Simulation summary

formula & system & theory & remark & solution energy E_sol at the lowest-energy site (gas-phase reference, negative = bound, median over 5 simulation cells) [eV] \\
\hline
amorphous HfAl2O5 & one N2 molecule & rev-vdW-DF2 on r2SCAN+rVV10 geometries & not checked against measurements; a learned potential made the glass; for the intact gas, which may also react with the glass; in some cells counted from a lower form of the glass & 0.93 \\